First-principles data

an α-In2Se3-type monolayer of Ga2Se3, at -2% biaxial strain, uniform polarization reversal at fixed lattice
functional: DFT (PBEsol)
remark: not checked against measurements; the gap closes away from the polar form, so it's sensitive to the k-mesh
switching barrier: 87.14 meV per 5-atom cell